Simulation summary

adsorbed HF on Al/Ir-terminated IrAl(110)
functional: optB88-vdW//rev-vdW-DF2
remark: the same calculation in rev-vdW-DF2 missed its lab check on binding energies
harmonic Gibbs free energy of adsorption at 10 Pa and 200 °C: 0.70 eV
harmonic Gibbs free energy of adsorption at 10 Pa and 300 °C: 0.90 eV
harmonic Gibbs free energy of adsorption at 10 Pa and 400 °C: 1.10 eV

adsorbed Al(C2H5)2F on Al/Co-terminated CoAl(110)
functional: optB88-vdW//rev-vdW-DF2
remark: the same calculation in rev-vdW-DF2 missed its lab check on binding energies; some starts fell apart, so it may be short-lived
harmonic Gibbs free energy of adsorption at 10 Pa and 200 °C: -0.32 eV
harmonic Gibbs free energy of adsorption at 10 Pa and 300 °C: -0.02 eV
harmonic Gibbs free energy of adsorption at 10 Pa and 400 °C: 0.28 eV

adsorbed (CH3)3CNH2 on N/Ti-terminated TiN(100)
functional: optB88-vdW//rev-vdW-DF2
remark: the same calculation in rev-vdW-DF2 missed its lab check on binding energies
harmonic Gibbs free energy of adsorption at 10 Pa and 200 °C: 0.12 eV
harmonic Gibbs free energy of adsorption at 10 Pa and 300 °C: 0.38 eV
harmonic Gibbs free energy of adsorption at 10 Pa and 400 °C: 0.64 eV

adsorbed RuH2(PF3)4 on Ru(0001)
functional: r2SCAN+rVV10//rev-vdW-DF2
remark: the same calculation in rev-vdW-DF2 missed its lab check on binding energies; an adsorbed state has a lower form, perhaps behind a barrier; some starts fell apart, so it may be short-lived
harmonic Gibbs free energy of adsorption at 10 Pa and 200 °C: 0.35 eV
harmonic Gibbs free energy of adsorption at 10 Pa and 300 °C: 0.63 eV
harmonic Gibbs free energy of adsorption at 10 Pa and 400 °C: 0.92 eV

adsorbed C2H4 on Mo(110)
functional: r2SCAN+rVV10//rev-vdW-DF2
remark: the same calculation in rev-vdW-DF2 missed its lab check on binding energies
harmonic Gibbs free energy of adsorption at 10 Pa and 200 °C: -0.85 eV
harmonic Gibbs free energy of adsorption at 10 Pa and 300 °C: -0.59 eV
harmonic Gibbs free energy of adsorption at 10 Pa and 400 °C: -0.34 eV

Al(EtCp) adsorbed on Al/Ni-terminated NiAl(110)
functional: optB88-vdW//rev-vdW-DF2
remark: the same calculation in rev-vdW-DF2 missed its lab check on binding energies
harmonic Gibbs free energy of adsorption at 10 Pa and 200 °C: -1.13 eV
harmonic Gibbs free energy of adsorption at 10 Pa and 300 °C: -0.85 eV
harmonic Gibbs free energy of adsorption at 10 Pa and 400 °C: -0.57 eV

cyclo[CH(CH2CH3)CH2CH2CH2CH2] adsorbed on Ni-terminated δ-Ni2Si(100) (axes b < a < c)
functional: rev-vdW-DF2
remark: this method missed its lab check on binding energies
harmonic Gibbs free energy of adsorption at 10 Pa and 200 °C: 0.35 eV
harmonic Gibbs free energy of adsorption at 10 Pa and 300 °C: 0.61 eV
harmonic Gibbs free energy of adsorption at 10 Pa and 400 °C: 0.87 eV

HI adsorbed on the Si-terminated HfSi(210) surface (b < c < a)
functional: RPBE//rev-vdW-DF2
remark: the same calculation in rev-vdW-DF2 missed its lab check on binding energies
harmonic Gibbs free energy of adsorption at 10 Pa and 200 °C: 0.82 eV
harmonic Gibbs free energy of adsorption at 10 Pa and 300 °C: 1.03 eV
harmonic Gibbs free energy of adsorption at 10 Pa and 400 °C: 1.25 eV

Al-terminated Al3Ta(110) slab carrying adsorbed Al(CH3CH(CH2)CH3)I2
functional: RPBE//rev-vdW-DF2
remark: the same calculation in rev-vdW-DF2 missed its lab check on binding energies
harmonic Gibbs free energy of adsorption at 10 Pa and 200 °C: 0.49 eV
harmonic Gibbs free energy of adsorption at 10 Pa and 300 °C: 0.78 eV
harmonic Gibbs free energy of adsorption at 10 Pa and 400 °C: 1.07 eV

AlH3(N(CH3)3) on Co(0001)
functional: r2SCAN+rVV10//rev-vdW-DF2
remark: the same calculation in rev-vdW-DF2 missed its lab check on binding energies
harmonic Gibbs free energy of adsorption at 10 Pa and 200 °C: -1.75 eV
harmonic Gibbs free energy of adsorption at 10 Pa and 300 °C: -1.48 eV
harmonic Gibbs free energy of adsorption at 10 Pa and 400 °C: -1.22 eV

adsorbed SiH2Br2 on W(110)
functional: RPBE//rev-vdW-DF2
remark: the same calculation in rev-vdW-DF2 missed its lab check on binding energies; some starts fell apart, so it may be short-lived
harmonic Gibbs free energy of adsorption at 10 Pa and 200 °C: -0.56 eV
harmonic Gibbs free energy of adsorption at 10 Pa and 300 °C: -0.30 eV
harmonic Gibbs free energy of adsorption at 10 Pa and 400 °C: -0.04 eV

adsorbed Si2H6 on Co/Si-terminated CoSi(100)
functional: r2SCAN+rVV10//rev-vdW-DF2
remark: the same calculation in rev-vdW-DF2 missed its lab check on binding energies; some starts fell apart, so it may be short-lived; the slab's lower magnetic state isn't used
harmonic Gibbs free energy of adsorption at 10 Pa and 200 °C: -1.41 eV
harmonic Gibbs free energy of adsorption at 10 Pa and 300 °C: -1.15 eV
harmonic Gibbs free energy of adsorption at 10 Pa and 400 °C: -0.89 eV

CH2NH adsorbed on Si-terminated NiSi2(111)
functional: optB88-vdW//rev-vdW-DF2
remark: the same calculation in rev-vdW-DF2 missed its lab check on binding energies
harmonic Gibbs free energy of adsorption at 10 Pa and 200 °C: -0.13 eV
harmonic Gibbs free energy of adsorption at 10 Pa and 300 °C: 0.13 eV
harmonic Gibbs free energy of adsorption at 10 Pa and 400 °C: 0.39 eV

TaF4 adsorbed on N-terminated ε-TaN(10-11)
functional: RPBE//rev-vdW-DF2
remark: the same calculation in rev-vdW-DF2 missed its lab check on binding energies
harmonic Gibbs free energy of adsorption at 10 Pa and 200 °C: -1.63 eV
harmonic Gibbs free energy of adsorption at 10 Pa and 300 °C: -1.33 eV
harmonic Gibbs free energy of adsorption at 10 Pa and 400 °C: -1.04 eV

H2O on the Sc/Si-terminated ScSi(010) surface (c < a < b setting)
functional: rev-vdW-DF2
remark: this method missed its lab check on binding energies
harmonic Gibbs free energy of adsorption at 10 Pa and 200 °C: 0.21 eV
harmonic Gibbs free energy of adsorption at 10 Pa and 300 °C: 0.42 eV
harmonic Gibbs free energy of adsorption at 10 Pa and 400 °C: 0.63 eV

adsorbed CH3N(CH3)CH2C(CH3)O on Ni/Si-terminated NiSi(111)
functional: rev-vdW-DF2
remark: this method missed its lab check on binding energies
harmonic Gibbs free energy of adsorption at 10 Pa and 200 °C: -1.04 eV
harmonic Gibbs free energy of adsorption at 10 Pa and 300 °C: -0.71 eV
harmonic Gibbs free energy of adsorption at 10 Pa and 400 °C: -0.37 eV

HCl adsorbed on Si-terminated PtSi(011) (axes b < a < c)
functional: r2SCAN+rVV10//rev-vdW-DF2
remark: the same calculation in rev-vdW-DF2 missed its lab check on binding energies
harmonic Gibbs free energy of adsorption at 10 Pa and 200 °C: 0.70 eV
harmonic Gibbs free energy of adsorption at 10 Pa and 300 °C: 0.89 eV
harmonic Gibbs free energy of adsorption at 10 Pa and 400 °C: 1.08 eV

SiCl2 adsorbed on Si-terminated C54-TiSi2(111)
functional: RPBE//rev-vdW-DF2
remark: the same calculation in rev-vdW-DF2 missed its lab check on binding energies
harmonic Gibbs free energy of adsorption at 10 Pa and 200 °C: 0.03 eV
harmonic Gibbs free energy of adsorption at 10 Pa and 300 °C: 0.28 eV
harmonic Gibbs free energy of adsorption at 10 Pa and 400 °C: 0.53 eV

MoBr4 adsorbed on Si-terminated tetragonal MoSi2(112)
functional: optB88-vdW//rev-vdW-DF2
remark: the same calculation in rev-vdW-DF2 missed its lab check on binding energies
harmonic Gibbs free energy of adsorption at 10 Pa and 200 °C: -1.54 eV
harmonic Gibbs free energy of adsorption at 10 Pa and 300 °C: -1.26 eV
harmonic Gibbs free energy of adsorption at 10 Pa and 400 °C: -0.98 eV

SiCl2 adsorbed on Si-terminated NbSi2(10-12)
functional: optB88-vdW//rev-vdW-DF2
remark: the same calculation in rev-vdW-DF2 missed its lab check on binding energies
harmonic Gibbs free energy of adsorption at 10 Pa and 200 °C: -0.74 eV
harmonic Gibbs free energy of adsorption at 10 Pa and 300 °C: -0.49 eV
harmonic Gibbs free energy of adsorption at 10 Pa and 400 °C: -0.24 eV

adsorbed SiHCl3 on Co/Si-terminated CoSi2(110)
functional: optB88-vdW//rev-vdW-DF2
remark: the same calculation in rev-vdW-DF2 missed its lab check on binding energies; some starts fell apart, so it may be short-lived
harmonic Gibbs free energy of adsorption at 10 Pa and 200 °C: 0.68 eV
harmonic Gibbs free energy of adsorption at 10 Pa and 300 °C: 0.92 eV
harmonic Gibbs free energy of adsorption at 10 Pa and 400 °C: 1.15 eV

CH2CO adsorbed on Rh(111)
functional: rev-vdW-DF2
remark: this method missed its lab check on binding energies
harmonic Gibbs free energy of adsorption at 10 Pa and 200 °C: -0.43 eV
harmonic Gibbs free energy of adsorption at 10 Pa and 300 °C: -0.16 eV
harmonic Gibbs free energy of adsorption at 10 Pa and 400 °C: 0.11 eV

Zn(C2H5)(acac)/Ir(111), acac: acetylacetonate
functional: rev-vdW-DF2
remark: this method missed its lab check on binding energies
harmonic Gibbs free energy of adsorption at 10 Pa and 200 °C: -0.96 eV
harmonic Gibbs free energy of adsorption at 10 Pa and 300 °C: -0.62 eV
harmonic Gibbs free energy of adsorption at 10 Pa and 400 °C: -0.28 eV

adsorbed SiF2 on Si/Ti-terminated Ti5Si3(0001)
functional: RPBE//rev-vdW-DF2
remark: the same calculation in rev-vdW-DF2 missed its lab check on binding energies; the program warned about an electronic state
harmonic Gibbs free energy of adsorption at 10 Pa and 200 °C: -0.60 eV
harmonic Gibbs free energy of adsorption at 10 Pa and 300 °C: -0.33 eV
harmonic Gibbs free energy of adsorption at 10 Pa and 400 °C: -0.07 eV

AlBr2Cl adspecies on the Al termination of Al3Ti(110)
functional: RPBE//rev-vdW-DF2
remark: the same calculation in rev-vdW-DF2 missed its lab check on binding energies
harmonic Gibbs free energy of adsorption at 10 Pa and 200 °C: 0.07 eV
harmonic Gibbs free energy of adsorption at 10 Pa and 300 °C: 0.34 eV
harmonic Gibbs free energy of adsorption at 10 Pa and 400 °C: 0.60 eV

Al(MeCp) adsorbed on Al/Sc-terminated Al3Sc(111)
functional: r2SCAN+rVV10//rev-vdW-DF2
remark: the same calculation in rev-vdW-DF2 missed its lab check on binding energies
harmonic Gibbs free energy of adsorption at 10 Pa and 200 °C: -0.96 eV
harmonic Gibbs free energy of adsorption at 10 Pa and 300 °C: -0.70 eV
harmonic Gibbs free energy of adsorption at 10 Pa and 400 °C: -0.45 eV

adsorbed C2H2 on Ni(111)
functional: rev-vdW-DF2
remark: this method missed its lab check on binding energies
harmonic Gibbs free energy of adsorption at 10 Pa and 200 °C: -1.60 eV
harmonic Gibbs free energy of adsorption at 10 Pa and 300 °C: -1.34 eV
harmonic Gibbs free energy of adsorption at 10 Pa and 400 °C: -1.09 eV

CO2 adsorbed on the Al-terminated (110) surface of γ-TiAl
functional: optB88-vdW//rev-vdW-DF2
remark: the same calculation in rev-vdW-DF2 missed its lab check on binding energies
harmonic Gibbs free energy of adsorption at 10 Pa and 200 °C: -0.11 eV
harmonic Gibbs free energy of adsorption at 10 Pa and 300 °C: 0.14 eV
harmonic Gibbs free energy of adsorption at 10 Pa and 400 °C: 0.39 eV

atomic chlorine adsorbed on copper (111)
functional: r2SCAN+rVV10//rev-vdW-DF2
remark: the same calculation in rev-vdW-DF2 missed its lab check on binding energies
harmonic Gibbs free energy of adsorption at 10 Pa and 200 °C: -2.68 eV
harmonic Gibbs free energy of adsorption at 10 Pa and 300 °C: -2.47 eV
harmonic Gibbs free energy of adsorption at 10 Pa and 400 °C: -2.27 eV

MoH2Cp2 adsorbed on Si-terminated Mo3Si(110)
functional: optB88-vdW//rev-vdW-DF2
remark: the same calculation in rev-vdW-DF2 missed its lab check on binding energies
harmonic Gibbs free energy of adsorption at 10 Pa and 200 °C: -0.13 eV
harmonic Gibbs free energy of adsorption at 10 Pa and 300 °C: 0.15 eV
harmonic Gibbs free energy of adsorption at 10 Pa and 400 °C: 0.43 eV

CH3CH2CH3 adsorbed on Al/Rh-terminated RhAl(110)
functional: r2SCAN+rVV10//rev-vdW-DF2
remark: the same calculation in rev-vdW-DF2 missed its lab check on binding energies
harmonic Gibbs free energy of adsorption at 10 Pa and 200 °C: 0.62 eV
harmonic Gibbs free energy of adsorption at 10 Pa and 300 °C: 0.84 eV
harmonic Gibbs free energy of adsorption at 10 Pa and 400 °C: 1.06 eV

surface-bound CH2NH on silicon-terminated tetragonal WSi2(112)
functional: r2SCAN+rVV10//rev-vdW-DF2
remark: the same calculation in rev-vdW-DF2 missed its lab check on binding energies
harmonic Gibbs free energy of adsorption at 10 Pa and 200 °C: -0.75 eV
harmonic Gibbs free energy of adsorption at 10 Pa and 300 °C: -0.48 eV
harmonic Gibbs free energy of adsorption at 10 Pa and 400 °C: -0.22 eV